Simulation summary

PBEsol ΔSCF on r2SCAN+rVV10 geometries run on (001)-oriented monoclinic HfO2 after surface hydroxylation (7.6 × 10¹⁴ OH/cm² in bridging sites), C atom (in C3H8HfN; bonded to 3 H and N) of the adsorbed product of the step O-H* + (O)2Hf(NEtMe)2* → (O)3Hf(NEtMe)* + HNEtMe (earlier: Hf(NEtMe)4 binds at O-H and loses NEtMe as HNEtMe, then the grafted group loses NEtMe as HNEtMe to another O-H), coverage 0.95 per nm² (remark: its lab check passed, but had no case like this; the product may have lower forms) finished: EB(C 1s) (adsorbate-free surface E_vac = 0, calibrated to one experimental line) = 290.83 eV